First-principles data

DFT (r2SCAN) run on LiLa3HfTiO9 (Pc, no. 7) finished: magnetization M = 0.00 Bohr magnetons per atom
DFT (r2SCAN) run on tetragonal Mn2B (I4/mcm) finished: relative gain in the moments on expanding the lattice by 1% in volume = 1.71 %
r2SCAN+rVV10 run on HfRuTaO7 (Immm) finished: maximum local moment m_max = 1.18 μ_B, magnetization = 0.09 T, magnitude of the spin polarization at the Fermi level = 100 %, FM stabilisation energy against the most favourable competing order = 15 meV per magnetic atom
AFQMC on cohesion (against r2SCAN) run on SrY2S2F4 (I4/mmm, no. 139) finished: ΔE_coh (AFQMC − DFT) = 0.01 eV per atom
DFT (r2SCAN) run on sodium nickel nitride Na2NiN (P-3m1, no. 164) finished: bulk modulus = 62 GPa
r2SCAN+U run on Y2NiSiO6 (P-1) (remark: the magnetic order is undecided) finished: magnetization M = 0.20 Bohr magnetons per atom
r2SCAN+U+rVV10 run on gallium vanadium oxide GaV2O4 (P2/c, no. 13) finished: average volume per atom = 10.6 Å3/atom
r2SCAN+rVV10 run on PbGe3Se4 (Pm-3m) finished: calculated energy band gap = 0.00 eV
hybrid DFT (HSE06) run on B3 zinc oxide finished: calculated energy band gap = 2.41 eV; vs measured: band gap 3.27 eV (zinc blende)
r2SCAN+rVV10 run on zincblende SnSi, no spin finished: mass density = 4.52 g cm⁻³, E_coh = 4.00 eV per atom
r2SCAN+rVV10 run on Zn6In3GaAl2S15 (P31m, no. 157), (0001) facet (remark: may be polar) finished: γ_surf = 0.58 J m-2
hybrid DFT (HSE06) run on cesium lithium arsenide Cs7Li5As28 (Fd-3m, no. 227) finished: magnetization M = 0.00 Bohr magnetons per atom
DFT (r2SCAN) run on Mg3Ru2In5 (Pm) finished: ΔHf = -0.08 eV per atom
r2SCAN+U run on nickel zirconium oxide Ni2ZrO5 (P1, no. 1) finished: mass density = 5.66 g cm⁻³, energy relative to the most stable decomposition products = 172 meV per atom
DFT (r2SCAN) run on calcium iridium oxide CaIrO4 (P2/c, no. 13) finished: mass density = 6.40 g cm⁻³, E_coh = 5.06 eV per atom
DFT-PBEsol run on CuAl intermetallic (P2_13, no. 198) finished: calculated energy band gap = 0.00 eV; vs measured: CuAl (body-centered orthorhombic): band gap 0 eV (metallic, no gap)
r2SCAN+DMFT at 600 K with a fixed double counting, paramagnetic run on FeNi2Al3 intermetallic (P-3m1, no. 164), double counting: fixed, kelvin: 600 finished: DMFT gap in the paramagnetic phase = 0.0 eV
DFT (r2SCAN) run on La12Ni6Ru (Im-3) finished: mass density = 7.09 g cm⁻³, energy relative to the most stable decomposition products = 67 meV per atom, E_coh = 4.46 eV per atom, electronic density of states at the Fermi level N(EF) = 0.72 per eV per atom
DFT (r2SCAN) run on strontium tungsten germanide SrW4Ge (Amm2, no. 38) finished: magnetization M = 0.00 Bohr magnetons per atom
DFT (r2SCAN) run on indium titanium nitride InTi3N3 (Pmmm, no. 47) finished: ΔHf = -1.64 eV per atom
DFT (r2SCAN) run on spinel zinc silicate finished: ΔHf = -2.16 eV per atom; vs measured: Zn2SiO4 (willemite, R-3): formation enthalpy -1584 kJ/mol, or -2.345 eV/atom (298 K)
r2SCAN+rVV10 run on XeBr2 (xenon dibromide) (P4/m, no. 83) finished: calculated smallest direct band-gap energy Eg,dir = 2.31 eV
r2SCAN+rVV10 run on gallium sulfide Ga3S4 (Cc, no. 9) finished: mass density = 3.63 g cm⁻³, energy relative to the most stable decomposition products = 17 meV per atom, E_coh = 3.84 eV per atom
DFT (r2SCAN) run on NbPdZn2 intermetallic (P4mm, no. 99) finished: ΔHf = -0.33 eV per atom
r2SCAN+rVV10 run on NbAsO3 (P-1, no. 2) finished: ΔHf = -2.23 eV per atom
r2SCAN+rVV10 run on indium gallium selenide InGa3Se6 (P1, no. 1) finished: magnetization M = 0.00 Bohr magnetons per atom
DFT (r2SCAN) run on bismuth tin sulfide Bi2SnS5 (P2_1/m, no. 11) finished: average volume per atom = 28.3 Å3/atom
DFT (r2SCAN) run on strontium titanium carbide SrTiC (Pmmn, no. 59) finished: magnetization M = 0.00 Bohr magnetons per atom
DFT (r2SCAN) run on magnesium manganese germanide MgMn4Ge3 (P4mm, no. 99) finished: ΔHf = -0.17 eV per atom
revTPSS run on FeRhAl2 intermetallic (P4/mmm, no. 123) finished: ΔHf = -0.67 eV per atom
DFT (r2SCAN) run on strontium scandium antimonide Sr3Sc3Sb4 (C2/m, no. 12) finished: electronic density of states at the Fermi level N(EF) = 0.24 per eV per atom
r2SCAN+U+rVV10 run on Mg3Co9Si16O39(CN)F9 (P1, no. 1) (remark: the magnetic order is undecided) finished: maximum local moment m_max = 2.63 μ_B, magnetization = 0.27 T, FM stabilisation energy against the most favourable competing order = -4 meV per magnetic atom